We ran DFT (LDA) on C2HgN2O2 (space group C2/m) and found that its theoretical E_g (direct) is 2.713 eV.
We ran DFT-PBEsol on AlGa2 (space group I4/mmm) and found that its density of states N(E) averaged over approximately E_F ± 0.2 eV is 0.378 states/eV per atom and its average electron speed at the Fermi level is 12.80 10⁵ m/s.
When Ti5Co7 (space group P-3m1) is calculated with EAM (force field) (remark: without LO-TO splitting), the maximum zone-center phonon frequency (no LO-TO splitting) is 402 1/cm.
When 2H-ScCuO2 (space group P63/mmc) (+1.5% uniaxial strain along [0001], other dimensions held) is calculated with DFT-PBEsol, the effective mass of electrons is 1.09 mₑ.
When K2O (space group No. 136) is calculated with DFT-PBEsol, the effective mass of electrons is 0.37 mₑ.
We ran MACE-MPA-0 (machine-learned potential) on Al6Co3Ni2Rh (space group No. 139) and found that its K_0 is 182 GPa.
When C14H4Te12 (space group No. 2) (in the unit cell of C14H4Se12) is calculated with rVV10, the density of states N(E) averaged over approximately E_F ± 0.4 eV is 0.148 states/eV per atom.
We ran DFT-PBEsol on Ag3CuF8 (space group No. 166) and found that its atomic volume is 12.5 A^3/atom.